First-principles data

Crystal & System & Method & Remark & Result \\
\hline
α-cristobalite SiO2(101) surface with 4.9 single silanol groups per nm² & band of the O-H stretch of weakly hydrogen-bonded OH2 bonded to Y (one mode per cell) at the reacting site after the step Y-O-H* + HfCl4 → Y-O-HfCl3* + HCl (earlier: YCp3 binds at O-H and loses Cp as CpH, then H2O replaces the grafted group's Cp with OH, releasing CpH (twice)), in-plane cell area of 1.6 nm² & PBEsol & not checked against measurements; another conformer than in r2SCAN+rVV10; one OH had gained or lost an atom beforehand, which the equation doesn't show; the product may have lower forms; rough, from few k-points & infrared intensity (per cell, summed over both in-plane directions) 430 km/mol \\
amorphous Si3N4 at surface coverages of 4.3 nm⁻² for NH2 and 4.3 nm⁻² for NH & band of the symmetric N-H stretch of hydrogen-bonded NH2 bonded to Si (one mode per cell) at the reacting site after the step N-H* + HfCl4 → N-HfCl3* + HCl, in-plane cell area of 1.2 nm² & PBEsol & not checked against measurements; one small patch, and a learned potential made the glass; the product may have lower forms; rough, from few k-points & infrared intensity (per cell, summed over both in-plane directions) 170 km/mol \\
amorphous InGaZnO4 slab bearing 6.9 OH per square nanometer of surface & band of the bend of OH bonded to Ga and In (the higher in wavenumber of 2 such; one mode per cell) at the reacting site before the step O-H* + O-SiMe2(NMe2)* → (O)2SiMe2* + HNMe2 (earlier: SiMe2(NMe2)2 binds at O-H and loses NMe2 as HNMe2), in-plane cell area of 1.2 nm² & PBEsol & not checked against measurements; one small patch, and a learned potential made the glass; rough, from few k-points & infrared intensity (per cell, summed over both in-plane directions) 77 km/mol \\
2×1-reconstructed (100) face of silicon with one hydrogen atom chemisorbed on every dimer atom & band of the skeletal bend at Mo bonded to three N and Si (mixed with the motion of the slab's own bonds; the lower in wavenumber of 2 such; one mode per cell) at the reacting site after the step Si-H* + Mo(NtBu)2(NMe2)2 → Si-Mo(NtBu)2(NMe2)* + HNMe2, in-plane cell area of 1.2 nm² & PBEsol & not checked against measurements; the product may have lower forms; less sure, as it couples to atoms that were held; rough, from few k-points & infrared intensity (per cell, summed over both in-plane directions) 1.3 km/mol \\
clean GaN(10-10) & band of the antisymmetric Si-C stretch of CH3 bonded to Si (mixed with the rock of CH3 bonded to Si; the higher in wavenumber of 2 such; 2 modes per cell) at the reacting site after the step SiMe3(NMe2) → SiMe3* + NMe2*, in-plane cell area of 1.0 nm² & PBEsol & not checked against measurements; the product may have lower forms; rough, from few k-points & infrared intensity (per cell, summed over both in-plane directions) 190 km/mol \\
hydroxyl-covered (0001) face of alpha-Al2O3 with 15.3 bridged OH groups/nm² & band of the antisymmetric Ru-C stretch of CH bonded to two C and Ru (2 modes per cell) at the reacting site after the step O-H* + RuCp2 → O-Ru(C5H5)* + CpH, in-plane cell area of 1.4 nm² & rev-vdW-DF2 & not checked against measurements; the product may have lower forms; less sure, as it couples to atoms that were held & infrared intensity (per cell, field normal to the surface) 0.0 km/mol \\
O-covered Mo(110) (2×1, 0.5 ML, threefold hollows) & band of the skeletal bend at N bonded to two C and two Mo (mixed with the antisymmetric Mo-N stretch of N bonded to two C and two Mo; the lower in wavenumber of 2 such; one mode per cell) at the reacting site after the step SiMe3(NMe2) → SiMe3* + NMe2*, in-plane cell area of 1.1 nm² & PBEsol & not checked against measurements; the product may have lower forms & infrared intensity (per cell, field normal to the surface) 0.0 km/mol \\
fluorinated monoclinic HfO2(-111), with 18.3 F per nm² & band of the Hf-F stretch of F bonded to two Hf (mixed with the skeletal bend at Hf bonded to four F and three O; skeletal bend at Hf bonded to three F and four O; the lower in wavenumber of 2 such; 3 modes per cell), in-plane cell area of 1.3 nm² & r²SCAN+rVV10 & not checked against measurements; less sure, as it couples to atoms that were held & infrared intensity (per cell, field normal to the surface) 9.3 km/mol \\
bare Ru(0001) & band of the skeletal bend at C bonded to two C and N (mixed with the skeletal bend at CH bonded to two C and Ru; the 3rd highest in wavenumber of 3 such; one mode per cell) at the reacting site after the step aniline → NHPh* + H* (aniline dissociates at a bond to H), 1.0 nm² cell & rev-vdW-DF2 & not checked against measurements; the product may have lower forms & infrared intensity (per cell, field normal to the surface) 0.3 km/mol \\
Ir(111) (clean) & band of the umbrella of CH3 bonded to N (mixed with the antisymmetric deformation of CH3 bonded to Si; 2 modes per cell) at the reacting site after the step SiMe3* → SiMe2* + Me* (earlier: SiMe3(NMe2) dissociates at its bond to NMe2), in-plane cell area of 1.0 nm² & rev-vdW-DF2 & not checked against measurements; the product may have lower forms & infrared intensity (per cell, field normal to the surface) 1.3 km/mol \\